formula, space group, system, functional, result
AgAlS₂, "R3̄m, #166", "ε_[11̄00] = -1.2%, uniaxial", DFT (PBEsol), lowest q = 0 optical phonon frequency ν_opt (minus sign if imaginary) 67.06 1/cm
Cu₆GaGe, "P6̄m2, #187", -, DFT (PBEsol), lowest q = 0 optical phonon frequency ν_opt (minus sign if imaginary) 102.5 1/cm; phonon-limited basal-plane resistivity at room temperature 7.258 micro-ohm cm; ρ_ph(300 K) along c 5.710 micro-ohm cm; λ_ep 0.299; mean free path of electrons at room temperature 13.37 nm
NbCu₂, "I4/mmm, #139", -, PET-OMat-S (machine-learned potential), lowest q = 0 optical phonon frequency ν_opt (minus sign if imaginary) 146.6 1/cm
Pt₄AgTiCu₄, "Pmmm, #47", at p = 5 GPa, PET-OMat-S (machine-learned potential), lowest q = 0 optical phonon frequency ν_opt (minus sign if imaginary) 40.84 1/cm
Sc2GeTe, P63/mmc, -, hybrid DFT (HSE06), lowest q = 0 optical phonon frequency ν_opt (minus sign if imaginary) 77.95 1/cm
Be₃MgSeTe₃, "R3m, #160", "ε_[0001] = -1.6%, uniaxial", PET-OMat-S (machine-learned potential), lowest q = 0 optical phonon frequency ν_opt (minus sign if imaginary) 35.94 1/cm
CaCP₂, "R3̄m, #166", -, PET-MAD-S 1.6 (machine-learned potential), lowest q = 0 optical phonon frequency ν_opt (minus sign if imaginary) 131.7 1/cm
Li2InGaSe4, I-4, on the lattice of Li2InGaS4, DFT (r2SCAN), lowest q = 0 optical phonon frequency ν_opt (minus sign if imaginary) 55.69 1/cm